Formula	Space group	Theory	Calculated energy separation between the highest filled and lowest empty states [eV]
monoclinic Sn4Si4CGe7	Cm, no. 8	r2SCAN+D3(BJ)	0.000